Q: What does GGA-PBEsol give for NaGaSi in P63/mmc?
A: The C33 is 35.95 GPa, the C44 is 11.48 GPa, the Poisson's ratio νH in the Hill approximation is 0.220, the polycrystalline longitudinal sound velocity is 4.985 km s⁻¹, the transverse elastic wave velocity in the polycrystal is 2.986 km s⁻¹ and the ΘD (elastic) is 349.6 K.

Q: What does GGA-PBEsol give for tetragonal ScCu4ZnAl2 in #123?
A: The C33 is 133.3 GPa, the C44 is 74.16 GPa, the Poisson's ratio νH in the Hill approximation is 0.336, the polycrystalline longitudinal sound velocity is 5.333 km s⁻¹, the transverse elastic wave velocity in the polycrystal is 2.650 km s⁻¹ and the ΘD (elastic) is 370.4 K.

Task: estimate the LDA result for tetragonal copper(I) tetrabromoaluminate (CuAlBr4) in #82.
Answer: C33 32.35 GPa, C44 16.14 GPa, Poisson's ratio νH in the Hill approximation 0.250, polycrystalline longitudinal sound velocity 2.705 km s⁻¹, transverse elastic wave velocity in the polycrystal 1.562 km s⁻¹ and ΘD (elastic) 173.3 K

Q: What does rVV10 give for rhombohedral TiAsPS6 in #146?
A: The C33 is 32.79 GPa, the C44 is 7.73 GPa, the maximum phonon frequency at Γ (simulation cell) is 516.2 1/cm, the TiP2S6–TiAs2S6 mixing energy (R3 endmembers as reference) is 5.043 meV/atom and the Poisson's ratio νH in the Hill approximation is 0.237.

Q: What does GGA-PBEsol give for Ge5SnN8 in R-3m?
A: The C33 is 467.3 GPa, the C44 is 137.2 GPa, the Poisson's ratio νH in the Hill approximation is 0.219, the theoretical Vickers hardness (Hv, empirical model) is 22.74 GPa, the polycrystalline longitudinal sound velocity is 7.899 km s⁻¹ and the transverse elastic wave velocity in the polycrystal is 4.739 km s⁻¹.

Q: What does GGA-PBEsol give for rhombohedral InAl2BSb4 in #160?
A: The C33 is 118.8 GPa, the C44 is 25.28 GPa, the Poisson's ratio νH in the Hill approximation is 0.290, the theoretical Vickers hardness (Hv, empirical model) is 4.087 GPa, the polycrystalline longitudinal sound velocity is 4.273 km s⁻¹ and the transverse elastic wave velocity in the polycrystal is 2.324 km s⁻¹.

Task: estimate the GGA-PBEsol result for hexagonal BaCaOS in #186.
Answer: C33 65.46 GPa, C44 24.22 GPa, Poisson's ratio νH in the Hill approximation 0.340, polycrystalline longitudinal sound velocity 4.572 km s⁻¹, transverse elastic wave velocity in the polycrystal 2.253 km s⁻¹ and ΘD (elastic) 257.1 K

Q: What does GGA-PBEsol give for rhombohedral Zr2Ti2C3 in #166?
A: The C33 is 226.9 GPa, the C44 is 38.34 GPa, the Poisson's ratio νH in the Hill approximation is 0.310, the polycrystalline longitudinal sound velocity is 6.797 km s⁻¹, the transverse elastic wave velocity in the polycrystal is 3.569 km s⁻¹ and the ΘD (elastic) is 505.8 K.

Task: estimate the GGA-PBEsol result for K2BeO2 in I4/mmm.
Answer: C33 91.96 GPa, C44 7.26 GPa, Poisson's ratio νH in the Hill approximation 0.324, polycrystalline longitudinal sound velocity 4.942 km s⁻¹, transverse elastic wave velocity in the polycrystal 2.522 km s⁻¹ and ΘD (elastic) 322.4 K

Task: estimate the GGA-PBEsol result for trigonal In2Al4N5P in #156.
Answer: C33 274.2 GPa, C44 47.37 GPa, Poisson's ratio νH in the Hill approximation 0.324, theoretical Vickers hardness (Hv, empirical model) 8.734 GPa, polycrystalline longitudinal sound velocity 7.009 km s⁻¹ and transverse elastic wave velocity in the polycrystal 3.579 km s⁻¹

Task: estimate the GGA-PBEsol result for tetragonal TiZr4 in #87.
Answer: C33 116.8 GPa, C44 52.54 GPa, direction-averaged ωp 4.821 eV, ħω_p,ab 4.837 eV, free-carrier plasma energy in the c direction 4.788 eV and orientationally averaged ρλ figure of merit 8.173 10⁻¹⁶ Ω m²

Task: estimate the HSE06 result for Ta3NbRe2 in P4/mmm.
Answer: C33 391.9 GPa, C44 130.2 GPa, Poisson's ratio νH in the Hill approximation 0.286, polycrystalline longitudinal sound velocity 5.062 km s⁻¹, transverse elastic wave velocity in the polycrystal 2.771 km s⁻¹ and ΘD (elastic) 359.9 K

Task: estimate the GGA-PBEsol result for tetragonal Ta4NbW5 in #123.
Answer: C33 386.6 GPa, C44 73.84 GPa, Poisson's ratio νH in the Hill approximation 0.360, polycrystalline longitudinal sound velocity 4.596 km s⁻¹, transverse elastic wave velocity in the polycrystal 2.151 km s⁻¹ and ΘD (elastic) 283.3 K

Task: estimate the GGA-PBEsol result for hexagonal Na2AgAuTe2 in #187.
Answer: C33 23.25 GPa, C44 7.36 GPa, Poisson's ratio νH in the Hill approximation 0.335, polycrystalline longitudinal sound velocity 2.786 km s⁻¹, transverse elastic wave velocity in the polycrystal 1.389 km s⁻¹ and ΘD (elastic) 156.9 K

Task: estimate the GGA-PBEsol result for tetragonal Lu2RhNi in #123.
Answer: C33 179.6 GPa, C44 52.19 GPa, Poisson's ratio νH in the Hill approximation 0.321, polycrystalline longitudinal sound velocity 3.919 km s⁻¹, transverse elastic wave velocity in the polycrystal 2.014 km s⁻¹ and ΘD (elastic) 257.8 K

Task: estimate the GGA-PBEsol result for hexagonal MoNi2Al in #194.
Answer: C33 405.1 GPa, C44 81.80 GPa, Poisson's ratio νH in the Hill approximation 0.310, polycrystalline longitudinal sound velocity 6.542 km s⁻¹, transverse elastic wave velocity in the polycrystal 3.434 km s⁻¹ and ΘD (elastic) 489.9 K